Computed values

Q: What does LAK on r2SCAN geometries give for an O vacancy holding one H (charge 0; as H on metal; the missing O was bonded to 3 In; nearest metals In at 1.7 Å, Zn at 2.4 Å, In at 2.5 Å, Zn at 2.5 Å and Zn at 3.2 Å) in In-Zn-O in the amorphous phase (In:Zn at. ratio 2:1) (remark: not checked against measurements; a learned potential made the glass; the structure isn't a minimum in HSE06; it may ionize in a larger cell; this form is never the stable one in HSE06)?
A: The rms width of the whole ESR spectrum from In, Ga and H hyperfine coupling is 368.5 mT, the second-moment width √M2 of the full In, Ga and H ESR hyperfine envelope omitting the nucleus with the largest share of M2 is 18.0 mT and the normalized participation ratio of the spin density (~170-atom cell) is 0.038.

Q: What does LAK on r2SCAN geometries give for an O vacancy holding two H (charge +1; as one H on metal and a hydroxyl; the missing O was bonded to 1 In, 1 Ga and 1 Zn; nearest metals Ga at 1.7 Å, Zn at 2.0 Å, Zn at 2.9 Å, In at 3.0 Å and In at 3.6 Å) in InGaZnO₄ in a low-density amorphous state at 5.24 g/cm³ (remark: not checked against measurements; a learned potential made the glass)?
A: The rms width of the whole ESR spectrum from In, Ga and H hyperfine coupling is 520.5 mT, the second-moment width √M2 of the full In, Ga and H ESR hyperfine envelope omitting the nucleus with the largest share of M2 is 40.3 mT and the normalized participation ratio of the spin density (~170-atom cell) is 0.036.

Task: estimate the LAK on r2SCAN geometries result for an O vacancy (charge +1) in a-InGaZnO (In:Ga:Zn = 2:1:3) (remark: not checked against measurements; a learned potential made the glass; such forms are almost never the stable ones; most sites may ionize in a larger cell; some sites aren't minima in HSE06).
Answer: standard deviation σ of the entire electron paramagnetic resonance spectrum due to indium, gallium and hydrogen hyperfine splittings, mean of 17 sites 243.4 mT, SD of the complete ESR hyperfine pattern from In, Ga and H (minimum of 17 sites) 39.1 mT, SD of the complete ESR hyperfine pattern from In, Ga and H (maximum of 17 sites) 513.2 mT and site-to-site variability (1σ) of the overall EPR envelope width, taken as a standard deviation, from In, Ga and H hyperfine structure (17 sites) 156.1 mT

Q: What does HSE06 on r2SCAN geometries give for an O vacancy (charge +1; the missing O was bonded to 4 Zn; nearest metals Zn at 1.9 Å, Zn at 1.9 Å, Zn at 2.7 Å, Zn at 2.7 Å and Zn at 3.4 Å) in a-InGaZnO (In:Ga:Zn = 1:1:4) (remark: not checked against measurements; a learned potential made the glass; it may ionize in a larger cell; this form is never the stable one in HSE06)?
A: The rms width of the whole ESR spectrum from In, Ga and H hyperfine coupling is 13.0 mT, the second-moment width √M2 of the full In, Ga and H ESR hyperfine envelope omitting the nucleus with the largest share of M2 is 9.3 mT and the normalized participation ratio of the spin density (~160-atom cell) is 0.048.

Task: estimate the HSE06 on r2SCAN geometries result for an O vacancy (charge +1; the missing O was bonded to 1 In, 2 Ga and 1 Zn; nearest metals Ga at 1.7 Å, Zn at 2.2 Å, In at 2.6 Å, Ga at 2.8 Å and Ga at 3.1 Å) in a-InGaZnO (In:Ga:Zn = 1:3:6) (remark: not checked against measurements; a learned potential made the glass; this form is never the stable one in HSE06).
Answer: rms width of the whole ESR spectrum from In, Ga and H hyperfine coupling 94.2 mT, second-moment width √M2 of the full In, Ga and H ESR hyperfine envelope omitting the nucleus with the largest share of M2 6.4 mT and normalized participation ratio of the spin density (~150-atom cell) 0.036

Task: estimate the LAK on r2SCAN geometries result for an O vacancy (charge +1; the missing O was bonded to 4 In; nearest metals In at 2.1 Å, In at 2.2 Å, In at 2.6 Å, In at 2.6 Å and In at 3.7 Å) in amorphous In-Ga-Zn oxide (In:Ga:Zn = 3:1:1) (remark: not checked against measurements; a learned potential made the glass; the structure isn't a minimum in HSE06; it may ionize in a larger cell; this form is never the stable one in HSE06).
Answer: rms width of the whole ESR spectrum from In, Ga and H hyperfine coupling 262.7 mT, second-moment width √M2 of the full In, Ga and H ESR hyperfine envelope omitting the nucleus with the largest share of M2 79.5 mT and normalized participation ratio of the spin density (~170-atom cell) 0.070

Q: What does LAK on r2SCAN geometries give for an O vacancy (charge +1) in amorphous In-Ga oxide (In:Ga = 1:5) (remark: not checked against measurements; a learned potential made the glass; such forms are almost never the stable ones; some sites may ionize in a larger cell; some sites aren't minima in HSE06)?
A: The standard deviation σ of the entire electron paramagnetic resonance spectrum due to indium, gallium and hydrogen hyperfine splittings, mean of 25 sites is 127.3 mT, the SD of the complete ESR hyperfine pattern from In, Ga and H (minimum of 25 sites) is 52.1 mT, the SD of the complete ESR hyperfine pattern from In, Ga and H (maximum of 25 sites) is 387.5 mT and the site-to-site variability (1σ) of the overall EPR envelope width, taken as a standard deviation, from In, Ga and H hyperfine structure (25 sites) is 85.2 mT.

Q: What does r2SCAN give for interstitial H (charge 0; as H on metal; nearest metals Ga at 1.7 Å, Ga at 2.7 Å, In at 2.9 Å, Ga at 3.0 Å and Ga at 3.1 Å) in a-InGaZnO (In:Ga:Zn = 1:2:1) (remark: not checked against measurements; a learned potential made the glass; this form is never the stable one in HSE06)?
A: The rms width of the whole ESR spectrum from In, Ga and H hyperfine coupling is 20.5 mT, the second-moment width √M2 of the full In, Ga and H ESR hyperfine envelope omitting the nucleus with the largest share of M2 is 11.7 mT and the normalized participation ratio of the spin density (~170-atom cell) is 0.029.

Q: What does r2SCAN give for an O vacancy (charge +1; the missing O was bonded to 4 Zn; nearest metals Zn at 1.9 Å, Zn at 2.1 Å, Zn at 2.3 Å, Zn at 2.4 Å and Zn at 3.4 Å) in amorphous In-Zn oxide (In:Zn = 1:3) (remark: not checked against measurements; a learned potential made the glass; the structure isn't a minimum in HSE06; it may ionize in a larger cell; this form is never the stable one in HSE06)?
A: The rms width of the whole ESR spectrum from In, Ga and H hyperfine coupling is 12.7 mT, the second-moment width √M2 of the full In, Ga and H ESR hyperfine envelope omitting the nucleus with the largest share of M2 is 10.1 mT and the normalized participation ratio of the spin density (~150-atom cell) is 0.102.

Q: What does r2SCAN give for interstitial H (charge 0; as H on metal; nearest metals Zn at 1.8 Å, Ga at 1.9 Å, Ga at 2.8 Å, Ga at 2.8 Å and Zn at 3.1 Å) in amorphous In-Ga-Zn oxide (In:Ga:Zn = 1:3:2) (remark: not checked against measurements; a learned potential made the glass; this form is never the stable one in HSE06)?
A: The rms width of the whole ESR spectrum from In, Ga and H hyperfine coupling is 16.1 mT, the second-moment width √M2 of the full In, Ga and H ESR hyperfine envelope omitting the nucleus with the largest share of M2 is 8.9 mT and the normalized participation ratio of the spin density (~170-atom cell) is 0.037.

Task: estimate the LAK on r2SCAN geometries result for an O vacancy holding one H (charge 0; as H on metal; the missing O was bonded to 1 Ga and 3 Zn; nearest metals Zn at 1.7 Å, Zn at 2.0 Å, Ga at 2.2 Å, Zn at 2.3 Å and Ga at 3.3 Å) in Ga-Zn-O in the amorphous phase (Ga:Zn at. ratio 1:1) (remark: not checked against measurements; a learned potential made the glass; this form is never the stable one in HSE06).
Answer: rms width of the whole ESR spectrum from In, Ga and H hyperfine coupling 86.4 mT, second-moment width √M2 of the full In, Ga and H ESR hyperfine envelope omitting the nucleus with the largest share of M2 0.8 mT and normalized participation ratio of the spin density (~160-atom cell) 0.038

Q: What does HSE06 on r2SCAN geometries give for an O vacancy holding one H (charge 0; as H on metal; the missing O was bonded to 3 In; nearest metals In at 2.0 Å, In at 2.2 Å, In at 2.4 Å, Zn at 3.4 Å and Zn at 3.5 Å) in a-InGaZnO (In:Ga:Zn = 3:1:2) (remark: not checked against measurements; a learned potential made the glass; it may ionize in a larger cell; this form is never the stable one in HSE06)?
A: The rms width of the whole ESR spectrum from In, Ga and H hyperfine coupling is 754.4 mT, the second-moment width √M2 of the full In, Ga and H ESR hyperfine envelope omitting the nucleus with the largest share of M2 is 87.6 mT and the normalized participation ratio of the spin density (~170-atom cell) is 0.024.

Task: estimate the r2SCAN result for interstitial H (charge 0; as H on metal; nearest metals Zn at 1.6 Å, Zn at 1.9 Å, In at 2.4 Å, Zn at 3.1 Å and Zn at 3.2 Å) in In-Zn-O in the amorphous phase (In:Zn at. ratio 1:1) (remark: not checked against measurements; a learned potential made the glass; the structure isn't a minimum in HSE06; this form is never the stable one in HSE06).
Answer: rms width of the whole ESR spectrum from In, Ga and H hyperfine coupling 13.7 mT, second-moment width √M2 of the full In, Ga and H ESR hyperfine envelope omitting the nucleus with the largest share of M2 11.0 mT and normalized participation ratio of the spin density (~160-atom cell) 0.081

Task: estimate the HSE06 on r2SCAN geometries result for an O vacancy holding one H (charge 0; as H on metal; the missing O was bonded to 2 Ga and 1 Zn; nearest metals Ga at 1.7 Å, Ga at 2.1 Å, Zn at 2.2 Å, Ga at 3.1 Å and Ga at 3.3 Å) in Ga-Zn-O in the amorphous phase (Ga:Zn at. ratio 2:1) (remark: not checked against measurements; a learned potential made the glass; it may ionize in a larger cell; this form is never the stable one in HSE06).
Answer: rms width of the whole ESR spectrum from In, Ga and H hyperfine coupling 140.0 mT, second-moment width √M2 of the full In, Ga and H ESR hyperfine envelope omitting the nucleus with the largest share of M2 2.6 mT and normalized participation ratio of the spin density (~170-atom cell) 0.025

Task: estimate the r2SCAN result for interstitial H (charge 0; as a hydroxyl; nearest metals Ga at 2.4 Å, Ga at 2.6 Å, Ga at 2.6 Å, Ga at 3.2 Å and Ga at 3.2 Å) in amorphous Ga2O3 (remark: not checked against measurements; a learned potential made the glass; this form is never the stable one in HSE06).
Answer: rms width of the whole ESR spectrum from In, Ga and H hyperfine coupling 96.3 mT, second-moment width √M2 of the full In, Ga and H ESR hyperfine envelope omitting the nucleus with the largest share of M2 12.2 mT and normalized participation ratio of the spin density (~180-atom cell) 0.029

Task: estimate the HSE06 on r2SCAN geometries result for an O vacancy (charge +1; the missing O was bonded to 4 Ga; nearest metals Ga at 1.9 Å, Ga at 2.3 Å, Ga at 2.3 Å, Ga at 2.4 Å and Ga at 3.2 Å) in In-Ga-O in the amorphous phase (In:Ga at. ratio 1:2) (remark: not checked against measurements; a learned potential made the glass; this form is never the stable one in HSE06).
Answer: rms width of the whole ESR spectrum from In, Ga and H hyperfine coupling 82.6 mT, second-moment width √M2 of the full In, Ga and H ESR hyperfine envelope omitting the nucleus with the largest share of M2 5.9 mT and normalized participation ratio of the spin density (~180-atom cell) 0.033

Q: What does HSE06 on r2SCAN geometries give for an O vacancy (charge +1; the missing O was bonded to 1 In, 1 Ga and 2 Zn; nearest metals Ga at 1.9 Å, Zn at 1.9 Å, In at 2.1 Å, Zn at 2.4 Å and In at 3.3 Å) in a-InGaZnO (In:Ga:Zn = 1:1:2) (remark: not checked against measurements; a learned potential made the glass; it may ionize in a larger cell; this form is never the stable one in HSE06)?
A: The rms width of the whole ESR spectrum from In, Ga and H hyperfine coupling is 46.9 mT, the second-moment width √M2 of the full In, Ga and H ESR hyperfine envelope omitting the nucleus with the largest share of M2 is 23.4 mT and the normalized participation ratio of the spin density (~160-atom cell) is 0.057.

Task: estimate the HSE06 on r2SCAN geometries result for an O vacancy holding one H (charge 0; as H on metal; the missing O was bonded to 3 Ga; nearest metals Ga at 1.8 Å, In at 2.0 Å, Ga at 2.7 Å, Ga at 3.3 Å and Ga at 3.4 Å) in In-Ga-O in the amorphous phase (In:Ga at. ratio 1:1) (remark: not checked against measurements; a learned potential made the glass; this form is never the stable one in HSE06).
Answer: rms width of the whole ESR spectrum from In, Ga and H hyperfine coupling 105.8 mT, second-moment width √M2 of the full In, Ga and H ESR hyperfine envelope omitting the nucleus with the largest share of M2 59.8 mT and normalized participation ratio of the spin density (~180-atom cell) 0.039

Task: estimate the LAK on r2SCAN geometries result for an O vacancy (charge +1; the missing O was bonded to 3 In and 1 Ga; nearest metals Ga at 1.8 Å, In at 2.4 Å, In at 2.4 Å, In at 2.5 Å and Ga at 3.6 Å) in amorphous In-Ga-Zn oxide (In:Ga:Zn = 2:1:2) (remark: not checked against measurements; a learned potential made the glass; this form is never the stable one in HSE06).
Answer: rms width of the whole ESR spectrum from In, Ga and H hyperfine coupling 97.7 mT, second-moment width √M2 of the full In, Ga and H ESR hyperfine envelope omitting the nucleus with the largest share of M2 12.6 mT and normalized participation ratio of the spin density (~160-atom cell) 0.037

Task: estimate the HSE06 on r2SCAN geometries result for interstitial H (charge 0; as H on metal; nearest metals Zn at 1.7 Å, In at 2.4 Å, Zn at 3.0 Å, In at 3.2 Å and Zn at 3.2 Å) in a-InGaZnO (In:Ga:Zn = 4:2:3) (remark: not checked against measurements; a learned potential made the glass; the structure isn't a minimum in HSE06; this form is never the stable one in HSE06).
Answer: rms width of the whole ESR spectrum from In, Ga and H hyperfine coupling 21.8 mT, second-moment width √M2 of the full In, Ga and H ESR hyperfine envelope omitting the nucleus with the largest share of M2 14.0 mT and normalized participation ratio of the spin density (~170-atom cell) 0.032

Task: estimate the LAK on r2SCAN geometries result for an O vacancy (charge +1; the missing O was bonded to 3 In and 1 Zn; nearest metals In at 2.2 Å, In at 2.3 Å, Zn at 2.6 Å, In at 2.6 Å and Ga at 3.3 Å) in a-InGaZnO (In:Ga:Zn = 4:1:1) (remark: not checked against measurements; a learned potential made the glass; it may ionize in a larger cell; this form is never the stable one in HSE06).
Answer: rms width of the whole ESR spectrum from In, Ga and H hyperfine coupling 234.2 mT, second-moment width √M2 of the full In, Ga and H ESR hyperfine envelope omitting the nucleus with the largest share of M2 74.9 mT and normalized participation ratio of the spin density (~170-atom cell) 0.091

Task: estimate the HSE06 on r2SCAN geometries result for an O vacancy (charge +1; the missing O was bonded to 3 In and 1 Zn; nearest metals Zn at 1.8 Å, In at 2.3 Å, In at 2.5 Å, In at 2.8 Å and In at 2.9 Å) in a-InGaZnO (In:Ga:Zn = 5:1:6) (remark: not checked against measurements; a learned potential made the glass; it may ionize in a larger cell; this form is never the stable one in HSE06).
Answer: rms width of the whole ESR spectrum from In, Ga and H hyperfine coupling 138.5 mT, second-moment width √M2 of the full In, Ga and H ESR hyperfine envelope omitting the nucleus with the largest share of M2 19.1 mT and normalized participation ratio of the spin density (~160-atom cell) 0.069

Q: What does HSE06 on r2SCAN geometries give for an O vacancy (charge +1; the missing O was bonded to 1 In and 2 Ga; nearest metals Ga at 1.7 Å, In at 2.1 Å, Ga at 2.1 Å, Ga at 3.2 Å and In at 3.2 Å) in In-Ga-O in the amorphous phase (In:Ga at. ratio 3:1) (remark: not checked against measurements; a learned potential made the glass; this form is never the stable one in HSE06)?
A: The rms width of the whole ESR spectrum from In, Ga and H hyperfine coupling is 82.4 mT, the second-moment width √M2 of the full In, Ga and H ESR hyperfine envelope omitting the nucleus with the largest share of M2 is 57.5 mT and the normalized participation ratio of the spin density (~180-atom cell) is 0.043.

Q: What does LAK on r2SCAN geometries give for an O vacancy (charge +1; the missing O was bonded to 4 In; nearest metals In at 2.1 Å, In at 2.1 Å, In at 2.4 Å, In at 2.4 Å and Ga at 3.8 Å) in In-Ga-O in the amorphous phase (In:Ga at. ratio 2:1) (remark: not checked against measurements; a learned potential made the glass; it may ionize in a larger cell)?
A: The rms width of the whole ESR spectrum from In, Ga and H hyperfine coupling is 202.4 mT, the second-moment width √M2 of the full In, Ga and H ESR hyperfine envelope omitting the nucleus with the largest share of M2 is 99.9 mT and the normalized participation ratio of the spin density (~180-atom cell) is 0.065.